According to rev-vdW-DF2, the reaction Al(acac)* → Al* + acac* on Al-terminated Ni2Al3(10-11) (acac: acetylacetonate) has a dTS(Al-O), breaking bond of 2.04 Å, a modulus of the imaginary harmonic frequency of the transition structure on a rigid slab of 72 cm-1, a net adsorbate charge at the transition state from Bader analysis of -2.03 e and a ZPVE correction to the forward barrier height of -0.03 eV.
At the rev-vdW-DF2 level, the reaction AlH(dmap)* → AlH* + dmap* on Al/Cu-terminated η2-CuAl(001) (axes b < c < a) (dmap: 1-dimethylamino-2-propoxide) shows a dTS(Al-O), breaking bond of 2.59 Å, a modulus of the imaginary harmonic frequency of the transition structure on a rigid slab of 68 cm-1, a net adsorbate charge at the transition state from Bader analysis of -1.00 e and a ZPVE correction to the forward barrier height of -0.06 eV.